First-principles data

At the r2SCAN level, Mn5Ga (041) [Cmmm] shows a work function Φ of 3.8 eV.